First-principles data

InAgAu2Sn2 (Immm) (in the InCuAu2Sn2 lattice) was studied in DFT (PBE), where its mean density of states in a window of roughly ±0.2 eV centred on EF equals 0.379 states/eV per atom.
Within PBE+D3(BJ), Sn2S3Se (P3m1) (biaxial ε∥ = +1%, (0001) plane) is found to have an out-of-plane strain normal to (0001) of -0.986 %.